{"compound": "low-density amorphous InGaZnO4 (4.75 g/cm³)", "system": "O atom (of a hydroxyl; neighbours In at 2.18 Å (which has 5 O), In at 2.26 Å (5 O), In at 2.28 Å (5 O); H at 0.999 Å; 1.0 Å from the defect) at interstitial H (charge +1; as a hydroxyl; nearest metals In at 2.5 Å, In at 2.5 Å, Zn at 2.6 Å, In at 2.7 Å and In at 2.7 Å)", "method": "r2SCAN ΔSCF", "remark": "a learned potential made the glass; without the cell's charged background, about 0.2 eV higher per unit of positive charge", "O 1s core-level shift (CLS) from the mean O binding energy in the pristine film [eV]": 1.70}
{"compound": "α-quartz silicon dioxide", "space_group": "No. 154", "system": "tin substituting for silicon next to germanium substituting for silicon, charge 0, atom: O with 1 Ge at 1.74 Å and 1 Sn at 1.92 Å, 1.7 Å from the defect", "method": "PBEsol ΔSCF on r2SCAN geometries", "remark": "such values missed their lab check", "O 1s core-level shift relative to the perfect crystal [eV]": -0.59}